Calculated properties

formula; space group; system; theory; remark; result
•N≡Ga3 dangling bond with an added F, near the interface of Al₂SiO₅ on GaN(0001); -; depth 1.2 Å in the GaN, N-polar (0001̄) face against Al₂SiO₅, interface 2; DFT (r2SCAN); "one site in one model; the site was built around H, so may be tight; a lower structure may be missing; not checked against measurements"; binding energy (positive if bound) relative to a free F atom (charge 0 before and after) 2.59 eV
Ru(0001), with a quarter layer of O in hcp hollows (2×2); -; "band of the skeletal bend at N bonded to two C, Ru and Ti (mixed with the Ti-N stretch of N bonded to two C, Ru and Ti; the higher in wavenumber of 2 such; one mode per cell) at the reacting site after the step Ti(NMe2)4 → Ti(NMe2)3* + NMe2*, 1.0 nm² surface cell"; r2SCAN+rVV10; "such values missed their lab check in r2SCAN+rVV10; the product may have lower forms"; "harmonic wavenumber 506 cm-1; harmonic wavenumber with D in place of H 457 cm-1"
amorphous In-Ga-Zn oxide (In:Ga:Zn = 1:3:6); -; "Zn atom (neighbours O at 1.90, 1.90 and 2.00 Å; H at 1.63 Å; nearest metal Zn at 2.82 Å; 1.63 Å from the defect) at interstitial H (charge -1; as H on metal; nearest metals Zn at 1.6 Å, Zn at 1.7 Å, Zn at 2.8 Å, Zn at 2.8 Å and Ga at 2.9 Å)"; DFT (r2SCAN); "not checked against measurements; a learned potential made the glass; usually not the lowest form at this charge; includes a lasting rearrangement of the glass; without the cell's charged background, about 0.2 eV higher per unit of positive charge; with the core hole its sign may differ"; "initial-state Zn 1s binding-energy shift (relative to its element's mean in the defect-free film) 0.07 eV; initial-state Zn 1s binding-energy shift (relative to the same atom without the defect) -0.60 eV"
TS of the protolysis Rh(CH₂CHCH₂)(CO)₂(g) + PH₃(g) → Rh(PH₂)(CO)₂(g) + CH₃CHCH₂(g); -; 2-step reaction in the singlet state, step 1; ωB97X-D3(BJ); -; "magnitude of the imaginary frequency 281 cm-1; Rh-H distance (additional bond between the two reactants) 1.63 Å; Rh-H Mayer bond order (additional bond between the two reactants) 0.54; total Hirshfeld charge on the first reactant's atoms 0.14 e"
diamond-cubic Ge; Fd-3m; C on Ge's site next to N on Ge's site, at the measured lattice, charge 0, spin 1/2, about C3v symmetry, nucleus: Ge with 1 C at 1.99 Å and 3 Ge at 2.47 to 2.50 Å, 1.99 Å from the atom with the most spin, mean of 3 alike; hybrid DFT (HSE06); -; "net spin on the atom (in its Voronoi cell) -0.011 electrons; net s spin on the atom (in its PAW sphere) -0.004 electrons; net p spin on the atom (in its PAW sphere) -0.020 electrons; net d spin on the atom (in its PAW sphere) 0.011 electrons"
bond cleavage in HCOOH* yielding HCOO* and H* on the (110) facet of Mo after preadsorption of 2.3 C5H4Et per nm²; -; supercell area of 1.75 nm²; RPBE//rev-vdW-DF2; not checked against measurements; reaction energy (each species adsorbed separately) -0.64 eV
gaseous Te(SiH3)Cl; -; name: chloro(silyl)tellurium; G0W0@ωB97X-D3(BJ)//ωB97X-D3(BJ); not checked against measurements; "binding energy of occupied level 2 (counted from the highest, with levels of like energy grouped) 10.4 eV; binding energy of occupied level 3 (counted from the highest, with levels of like energy grouped) 12.1 eV; binding energy of occupied level 4 (counted from the highest, with levels of like energy grouped) 12.3 eV; binding energy of occupied level 5 (counted from the highest, with levels of like energy grouped) 12.8 eV; binding energy of occupied level 6 (counted from the highest, with levels of like energy grouped) 13.2 eV; binding energy of occupied level 7 (counted from the highest, with levels of like energy grouped) 13.5 eV"
monoclinic HfO₂(001)/amorphous SiO₂ stack; -; "Hf atom (bonded to 6 O at 1.97 to 2.19 Å; 2.4 Å from the defect's centre; 1.2 Å into the monoclinic HfO2 from the interface) at an O vacancy (charge +2; 0.8 Å into the monoclinic HfO2 from the interface) in a stack"; r2SCAN ΔSCF on HSE06 geometries; "atoms' shifts narrowly missed their lab check; one small model of the interface; the frozen core made Hf's shifts 21% too large in test molecules"; core-level Hf 4f binding-energy shift (relative to the same atom without the defect) 0.93 eV
CSi; #186; WZ, (101̄0)[1̄21̄0] shear loading, other σij = 0; DFT (r2SCAN); not checked against measurements; engineering shear strain at the peak stress 28 %
interfacial In dangling bond backed by two P and one O, with F added, in Al₂O₃ on In-terminated InP(001); -; depth 0.4 Å in InP from interface 1, upper cation-terminated InP(001)/Al₂O₃ interface; DFT (r2SCAN); "one site in one model; shallow levels aren't counted; a lower structure may be missing; the passivant also bonds to other atoms"; stable charge across the gap of InP 0.00 e
uncovered (100) face of Si₀.₅Ge₀.₅, reconstructed into asymmetric dimers with primitive (2×2) periodicity; -; O atom (bonded to 2 Si of the surface) of reacted O2 (split into O (on Si) and O (on Ge and Si)), θ = 0.82 nm⁻²; r2SCAN on r2SCAN+rVV10 geometries; "one random arrangement of the alloy; other products may be lower"; "Bader charge of O (ground state) -1.60 e; Bader charge of O (with the core hole, counting its charge) -0.94 e; adsorbate's gain of Bader electrons with the core hole (which overstates the charge transfer) 0.36"
entrance-channel complex of the gas-phase Mo(CH₂CHCHCH₂)₂ + HCl → MoH(CH₂CHCHCH₂)₂Cl oxidative addition; -; in the S = 1 spin state; PBE0-D3(BJ)//ωB97X-D3(BJ); not checked against measurements; enthalpy at 298 K relative to the separated reactants -11.5 kJ/mol
RuAl (CsCl prototype), Σ5 (210)[001] symmetric tilt GB, Mn on Ru site; -; 1 solute atom per 1.19 nm²; DFT-PBEsol; not checked against measurements; Rice-Wang change in the work of separation per solute atom (negative if embrittling) (solute at its most stable site on either fracture surface) -0.19 eV
rutile TiO2 with 1 Lu for Ti and 1 interstitial H in 16 formula units; -; lowest arrangement found, stress-free, space group P1, the ideal rutile cell's axes a ≤ b; PBEsol on r2SCAN+rVV10 geometries; "not checked against measurements; the rutile cell can't hold a distortion that may lower it"; "mean Born effective charge of Ti along a 5.96 e; mean Born effective charge of Ti along b 6.05 e; mean Born effective charge of Ti along c 7.32 e; mean Born effective charge of Lu along a 4.37 e; mean Born effective charge of Lu along b 4.47 e; mean Born effective charge of Lu along c 4.79 e"
zinc-blende AlAs; -; Al-on-As antisite defect, spin magnetic moments of 0 and 1 μB in charge states +4 and +3, respectively; DD-r2SCAN + one-dimensional multiphonon theory with HSE06 coupling; "one charge is never the lowest (negative U); the repulsion is overstated; such values missed their lab check badly, and real capture can be far faster"; direct multiphonon capture cross-section at 300 K (hole capture at charge +3) 1e-19 cm²
O vacancy with one extra F atom near the interface between (001)-oriented bixbyite In₂O₃ and an amorphous Al₂O₃ overlayer; -; in the bixbyite In₂O₃ region, d = 2.4 Å from interface 1; hybrid DFT (HSE06); "one site in one model; not checked against measurements"; binding energy (positive if bound) relative to interstitial F 7.2 Å into the bixbyite In2O3 (Fermi level at the VBM of bixbyite In2O3) 3.10 eV
SiH₂I₂ on NiSi(111) (Ni/Si termination) precovered by N,N′-diisopropylacetamidinate at 1.3 per nm²; -; 1.54 nm² cell, iPr-amd: N,N'-diisopropylacetamidinate; rev-vdW-DF2; "this method missed its lab check on clean surfaces; an adsorbed state may be short-lived; the clean surface's cell may differ in width; it binds differently on the clean surface"; change in adsorption energy from the clean surface (positive if weaker) 0.05 eV
the aqueous cleavage of the Ge-Si bond of GeH(SiH3)(OH)-SiH3 (a cluster model of SiGe) by HF with H3O⁺; -; 3 further explicit waters, etchant at 1 mol/L, its parts already together, direct path with no adduct; PBE0-D3(BJ)/SMD//B3LYP-D4; this method missed its lab check; "Gibbs energy of the reactant complex relative to the separated reactants (25 °C) 7.0 kJ/mol; Gibbs energy of the transition state relative to the separated reactants (Ge-F forms, Ge-Si breaks and 3 H transfers, 25 °C) 153.8 kJ/mol; Gibbs energy of the product complex relative to the separated reactants (25 °C) 4.5 kJ/mol"
CNb; #225; vacancy-mediated Pd diffusion, replacing niobium, with a niobium-site vacancy as its partner; optB86b-vdW on r2SCAN geometries; "not checked against measurements; activation energies built on it missed their lab check"; "migration barrier (in all three dimensions) 4.11 eV; top of the highest hop in which the guest moves (above the lowest guest-vacancy pair) 4.11 eV"
sphalerite (SZn); -; F interstitial, chemical potentials referenced to the elemental phases; hybrid DFT (HSE06); "a lower state may be missing; not checked against measurements"; "formation energy with Fermi level in mid gap -1.58 eV; most stable charge with Fermi level in mid gap -1 e; formation energy with Fermi level at valence band top (charge +1) -1.11 eV; formation energy with Fermi level at valence band top (charge -1) 0.11 eV"
layered hexagonal Al₀.₆₇Sc₀.₃₃N (layers constrained to be planar) co-doped with 8.33% Zn on the cation sublattice and 8.33% O on the anion sublattice; -; zero stress, one Al₂₈Sc₁₆Zn₄N₄₄O₄ special quasirandom structure (SQS); HSE06 on r2SCAN+rVV10 geometries; not checked against measurements; "highest filled level relative to the wurtzite phase's (aligned at the anions) 0.97 eV; lowest empty level relative to the wurtzite phase's (aligned at the anions) -0.38 eV"
SiO₂(101) (α-cristobalite, single SiOH: 4.9 nm⁻²); -; "C atom (in C4H11GaN2; bonded to 2 H and N) of the adsorbed product of the step O-Ga(NMe2)2* + H → O-Ga(NMe2)(NMeCH2)* + H2 (earlier: Ga(NMe2)3 monomer binds at O-H and loses NMe2 as HNMe2), θ = 0.61 nm⁻²"; HSE06 ΔSCF on r2SCAN+rVV10 geometries; "not checked against measurements; the product may have lower forms"; core-level C 1s binding-energy shift (relative to C bonded to 3 H and N in gaseous Ga(NMe2)3) -0.80 eV
adsorbate-free CoSi₂(111) cut to expose an intact Si-Co-Si sandwich layer; -; "C atom (bonded to 3 H and N; one of 4 alike) of intact adsorbed Zr(NEtMe)4, θ = 0.91 nm⁻²"; PBEsol ΔSCF on r2SCAN+rVV10 geometries; not checked against measurements; core-level C 1s binding-energy shift (relative to C bonded to 3 H and N in gaseous Zr(NEtMe)4, a mean over 4 such atoms, after adding the adsorbate-free surface's work function) -0.16 eV
migration of the Cl atom from a deeper site toward the Sc-terminated (010) surface of ScSi; -; axes c < a < b, 1.7 Cl atoms/nm², from its most stable site 2.15 to 4.3 Å deep to that on the surface; RPBE on rescaled rev-vdW-DF2 geometries; "not checked against measurements; metastable, as a structure with a displaced host atom lies over 1 eV lower; the saddle leads to a state with a displaced host atom; not the effective barrier, as the route passes a lower minimum that would trap the atom"; energy of the saddle point relative to the starting site (without zero-point energy) 1.32 eV